NbVMo4 (Cmmm) was studied in HISS, where its calculated band gap equals 0.00 eV. Within r²SCAN+D3(BJ), ordered CdS$_{0.6}$Se$_{0.4}$ (#160) (remark: doubtful: it includes the strain energy of another functional's geometry) is found to have a formation energy of -0.80 eV/atom. Within Stillinger-Weber (force field), Zn$_4$S$_2$SeTe (#115) is found to have a bulk modulus of 90 GPa. ZrTiNi2Ge4 (P4mm) (at 10 GPa) was studied in PBEsol+SOC, where its density of states within about 0.2 eV of the Fermi level equals 0.665 states/eV per atom. Within HSE06 hybrid DFT, CaScAs (P4/nmm) is found to have a bulk modulus of 59 GPa. LiYPdGe (#216) was studied in DFT (PBEsol), where its volume equals 16.7 Å³/atom. Within DFT (PBEsol), PbSnTeSe (#11) is found to have a highest zone-centre vibration of the computed cell of 122.3 cm⁻¹. Within HSEsol, In2PbBr6 (R3) is found to have a calculated band gap of 2.78 eV.